D03 triiron aluminide, +2% equibiaxial strain in (111) by DFT-PBEsol => volume 11.7 Å³/atom
CuWS4 (space group P2/c), at 2 GPa by DFT-PBEsol => volume 16.2 Å³/atom